DFT results

Within DFT-PBEsol, Nb3Cu2 in I4/mmm is found to have a density of electronic states g(E) within roughly 0.2 eV on either side of the Fermi level of 0.627 states/eV per atom, a Voigt–Reuss–Hill shear modulus of 62.58 GPa, a modulus of elasticity (Hill average) of 168.0 GPa, a second-order elastic constant C11 of 245.2 GPa, a second-order elastic constant C12 of 154.8 GPa and a second-order elastic constant C13 of 125.2 GPa.
CaMg2Ni2 in I4/mmm was studied in DFT (LDA), where its density of electronic states g(E) within roughly 0.2 eV on either side of the Fermi level equals 0.451 states/eV per atom.
Within DFT-HSE06, AlHf2Ti in P4/mmm (in the HgHf2Ti lattice) is found to have a density of electronic states g(E) within roughly 0.2 eV on either side of the Fermi level of 0.739 states/eV per atom and an average band velocity magnitude at EF of 4.067 10⁵ m/s.
Within rev-vdW-DF2, Sb2Se in P4/nmm is found to have a density of electronic states g(E) within roughly 0.2 eV on either side of the Fermi level of 0.520 states/eV per atom.
TiAg3 in P63/mmc was studied in DFT-HSE06, where its density of electronic states g(E) within roughly 0.2 eV on either side of the Fermi level equals 0.441 states/eV per atom, its spin polarization around the Fermi energy equals 10.69 % and its maximum atom-resolved spin moment equals 1.565 μB.
In5N2As3 in R3m (at p = 3 GPa) was studied in AM05, where its density of electronic states g(E) within roughly 0.2 eV on either side of the Fermi level equals 0.100 states/eV per atom.
Within r2SCAN+rVV10, Y2Ru2Zn in Immm is found to have a density of electronic states g(E) within roughly 0.2 eV on either side of the Fermi level of 0.805 states/eV per atom.
NbP in Cmcm was studied in DFT-HSE06, where its density of electronic states g(E) within roughly 0.2 eV on either side of the Fermi level equals 0.395 states/eV per atom and its average band velocity magnitude at EF equals 5.107 10⁵ m/s.
Within TM, Sn2SSe2Te in P3m1 is found to have a density of electronic states g(E) within roughly 0.2 eV on either side of the Fermi level of 0.177 states/eV per atom.
Within LDA+SOC, Ta2NbIr in Fm-3m is found to have a density of electronic states g(E) within roughly 0.2 eV on either side of the Fermi level of 0.456 states/eV per atom and an average band velocity magnitude at EF of 3.141 10⁵ m/s.
Within HSEsol, rock-salt ZrN in Fm-3m (+2.4% uniaxial strain along [001]) is found to have a density of electronic states g(E) within roughly 0.2 eV on either side of the Fermi level of 0.278 states/eV per atom, an average band velocity magnitude at EF of 11.83 10⁵ m/s, a strain energy of 11.76 meV per atom and a σ_uniaxial (tensile > 0) of 12.29 GPa.
Within WC, Cu2Ge in Fm-3m is found to have a density of electronic states g(E) within roughly 0.2 eV on either side of the Fermi level of 0.381 states/eV per atom and an average band velocity magnitude at EF of 10.38 10⁵ m/s.